First-principles data

S1 Se1 Sn2 Te2 (space group R3m) | DFT-HSE06 | theoretical VBM–CBM gap: 0.0 eV
Be4 O1 Se3 (space group Amm2) | DFT-HSE06 | theoretical VBM–CBM gap: 1.9 eV
MgCu2GeSe4 (space group I-42m), +3% uniaxial strain along [001], other dimensions held | DFT-HSE06 | theoretical VBM–CBM gap: 1.2 eV
O3 Sr1 Zn2 (space group Cmmm) | HSE12s | theoretical VBM–CBM gap: 2.0 eV
Al1 O6 Sr2 Zr1 (space group Fm$\bar{3}$m) | HSE12+SOC | theoretical VBM–CBM gap: 0.0 eV
Cu2 Ir1 Rh1 (space group P4mm) | DFT (LDA) | theoretical VBM–CBM gap: 0.0 eV
Zr2TaNbO8F2 (space group P2), +2.25% biaxial strain in the (001) plane, other dimensions held | DFT-r2SCAN | theoretical VBM–CBM gap: 3.6 eV
Ga1 Ti5 (space group Cmmm), +3% axial strain along [001] at fixed cross-section | DFT-HSE06 | theoretical VBM–CBM gap: 0.0 eV